DFT results

HfO₂ (hafnium oxide) (P4₂/nmc), Ir_Hf by r2SCAN (remark: the spin is unsure; this charge state isn't settled) => μ_Ir in the PAW sphere at defect charge state q = +7 0.93 μB, μ_Ir in the PAW sphere at defect charge state q = +6 1.53 μB, μ_Ir in the PAW sphere at defect charge state q = +2 1.60 μB, μ_Ir in the PAW sphere at defect charge state q = +1 1.22 μB, μ_Ir in the PAW sphere at defect charge state q = 0 0.72 μB
tetragonal BaTiO3 (P4mm), Ir on Ti's site by r2SCAN (remark: the perfect host is probably unstable at 0 K; the spin is unsure) => μ_Ir in the PAW sphere at defect charge state q = +2 1.47 μB, μ_Ir in the PAW sphere at defect charge state q = +1 1.07 μB, μ_Ir in the PAW sphere at defect charge state q = 0 0.59 μB
hexagonal lanthanum oxide (P-3m1), Ir_La by r2SCAN (remark: the spin is unsure) => μ_Ir in the PAW sphere at defect charge state q = 0 1.33 μB, μ_Ir in the PAW sphere at defect charge state q = -1 0.74 μB